First-principles data

At the r²SCAN level, La₂Pt₅B (I4mm) shows a mean Bader atomic volume of lanthanum of 20.3 Å3, a mean Bader atomic volume of platinum of 22.1 Å3 and a mean Bader atomic volume of boron of 6.7 Å3.
According to r²SCAN, AuInGeS₃ (Cmcm) has a mean Bader atomic volume of gold of 24.2 Å3, a mean Bader atomic volume of indium of 15.0 Å3, a mean Bader atomic volume of germanium of 17.2 Å3 and a mean Bader atomic volume of sulfur of 24.4 Å3.
According to r²SCAN, Mn6FeCo (P4/mmm) has a mean Bader atomic volume of manganese of 12.4 Å3, a mean Bader atomic volume of iron of 13.4 Å3 and a mean Bader atomic volume of cobalt of 13.8 Å3.
According to r²SCAN+rVV10, gold diantimonide (Pnnm) has a mean Bader atomic volume of gold of 24.2 Å3 and a mean Bader atomic volume of antimony of 27.1 Å3.
According to r²SCAN, LaGaGe (Cc) has a mean Bader atomic volume of lanthanum of 23.6 Å3, a mean Bader atomic volume of gallium of 21.2 Å3 and a mean Bader atomic volume of germanium of 25.4 Å3.
According to r²SCAN, gadolinium scandate (Pnma) has a mean Bader atomic volume of gadolinium of 14.4 Å3, a mean Bader atomic volume of scandium of 8.1 Å3 and a mean Bader atomic volume of oxygen of 13.3 Å3.
At the r²SCAN level, La₂Au₄Ga₃Sb (P4̄m2) shows a mean Bader atomic volume of lanthanum of 22.9 Å3, a mean Bader atomic volume of gold of 25.2 Å3, a mean Bader atomic volume of gallium of 16.1 Å3 and a mean Bader atomic volume of antimony of 24.5 Å3.
At the r²SCAN level, Ba₃Ni₂P₄ (C2/m) shows a mean Bader atomic volume of barium of 27.2 Å3, a mean Bader atomic volume of nickel of 14.9 Å3 and a mean Bader atomic volume of phosphorus of 26.0 Å3.